First-principles data

potassium lithium antimonide KLi2Sb in Fm-3m by diffusion Monte Carlo on cohesion (with LDA's fixed nodes) → E_coh (DMC) 2.31 eV atom⁻¹
cubic SrF2 by diffusion Monte Carlo on cohesion (with LDA's fixed nodes) → E_coh (DMC) 5.41 eV atom⁻¹ [experimental value: cohesive energy 5.29 eV per atom (fluorite)]
Sr3(BO3)2 in R-3c by diffusion Monte Carlo on cohesion (with LDA's fixed nodes) → E_coh (DMC) 6.21 eV atom⁻¹
BaSiN2 in Cmce by diffusion Monte Carlo on cohesion (with LDA's fixed nodes) → E_coh (DMC) 5.46 eV atom⁻¹
BaAs2P in C2/m by diffusion Monte Carlo on cohesion (with LDA's fixed nodes) → E_coh (DMC) 3.50 eV atom⁻¹
ordered Sr0.5Ca0.5O2 in P4/mmm by diffusion Monte Carlo on cohesion (with LDA's fixed nodes) → E_coh (DMC) 4.42 eV atom⁻¹
lithium magnesium aluminum fluoride LiMgAlF6 in P321 by diffusion Monte Carlo on cohesion (with LDA's fixed nodes) → E_coh (DMC) 5.10 eV atom⁻¹
cesium barium oxide Cs2Ba2O3 in R-3m by diffusion Monte Carlo on cohesion (with LDA's fixed nodes) → E_coh (DMC) 3.98 eV atom⁻¹
monoclinic Na3YCl6 in P21/c by diffusion Monte Carlo on cohesion (with LDA's fixed nodes) → E_coh (DMC) 3.872 eV atom⁻¹
LiSiB in P63mc by diffusion Monte Carlo on cohesion (with LDA's fixed nodes) → E_coh (DMC) 4.17 eV atom⁻¹
Sr(SCN)2 in C2/c by diffusion Monte Carlo on cohesion (with LDA's fixed nodes) → E_coh (DMC) 5.18 eV atom⁻¹
Ba2TeCl2 in Pnma by diffusion Monte Carlo on cohesion (with LDA's fixed nodes) → E_coh (DMC) 4.26 eV atom⁻¹
NaTeF5 in Pnma by diffusion Monte Carlo on cohesion (with LDA's fixed nodes) → E_coh (DMC) 3.50 eV atom⁻¹
Ca2H3Cl in P-3m1 by diffusion Monte Carlo on cohesion (with LDA's fixed nodes) → E_coh (DMC) 3.19 eV atom⁻¹
MgBeSi2As4 in I-4 by diffusion Monte Carlo on cohesion (with LDA's fixed nodes) → E_coh (DMC) 3.54 eV atom⁻¹
calcium magnesium phosphide CaMg2P2 in P-3m1 by diffusion Monte Carlo on cohesion (with LDA's fixed nodes) → E_coh (DMC) 3.46 eV atom⁻¹